DFT results

Calculations on a surface Hf atom (bonded to 5 O and N, and to F of the adsorbate; 1.3 Å below the adsorbate-free surface's top heavy atom) beside reacted F2 (split into F (on N) and F (on Hf)) on aminated monoclinic HfO2(001), with 3.8 bridging NH2 and 3.8 bridging OH per nm² (coverage 0.95 per nm²) with PBEsol ΔSCF on r2SCAN+rVV10 geometries (remark: its lab check passed, but had no case like this; the surface is metastable, as it has a lower form; its calibration, in a metal, may not carry over; other products may be lower; less sure for a transition metal in a compound) yield a core-level Hf 4f7/2 binding energy (from the vacuum level of the adsorbate-free surface, calibrated to one measured line) of 20.50 eV.